Crystal, Space group, Theory, Mean atomic volume [Å3/atom]
Na5HoTe4, Pmmn, GGA-PBE, 38.3
RuCl2F2, Cmmm, r2SCAN+rVV10, 17.4